DFT results

compound; symmetry; theory; result
Bi3Rh3O11; Pn-3, cubic; r2SCAN; "density 9.13 g/cm³; energy above competing phases -13 meV/atom; cohesive energy 4.31 eV/atom; states at Fermi level 0.18 per eV per atom"
DyHf3Ir2; Pmc21, orthorhombic; r2SCAN; "density 14.41 g/cm³; energy above competing phases 18 meV/atom; states at Fermi level 0.76 per eV per atom"
Mn4Ti3Ge5O20; P-1, triclinic; r2SCAN+U; "density 4.55 g/cm³; energy above competing phases 27 meV/atom"
Y3CN; C2/m, monoclinic; r2SCAN; "density 5.03 g/cm³; energy above competing phases 48 meV/atom; cohesive energy 5.94 eV/atom; states at Fermi level 0.41 per eV per atom"
ordered Na0.5Li0.5Ca2SbO; P2/m, monoclinic; r2SCAN+rVV10; "density 3.79 g/cm³; energy above competing phases 49 meV/atom; cohesive energy 4.18 eV/atom"
KNaCuAsO4; I-4, tetragonal; r2SCAN+rVV10; "density 4.05 g/cm³; energy above competing phases 58 meV/atom; cohesive energy 4.13 eV/atom"
Mg5ZrAg4In2; P4/mmm, tetragonal; r2SCAN; "density 6.26 g/cm³; energy above competing phases 33 meV/atom; cohesive energy 2.78 eV/atom; states at Fermi level 0.30 per eV per atom"
AgZn2InSe4; I-4, tetragonal; r2SCAN; "density 5.52 g/cm³; cohesive energy 2.97 eV/atom"
In2NbS2; P-6m2, hexagonal; r2SCAN+rVV10; "density 5.90 g/cm³; cohesive energy 4.50 eV/atom; states at Fermi level 0.266 per eV per atom"
GdLuO3; Ibca; r2SCAN; "density 8.53 g/cm³; energy above competing phases 11 meV/atom; cohesive energy 7.15 eV/atom"
BaMnAsF; P4/nmm, tetragonal; r2SCAN; "density 5.44 g/cm³; energy above competing phases -30 meV/atom; cohesive energy 4.48 eV/atom"
TiNbN; P4/mmm, tetragonal; PBEsol; "density 7.00 g/cm³; energy above competing phases 129 meV/atom; states at Fermi level 0.68 per eV per atom"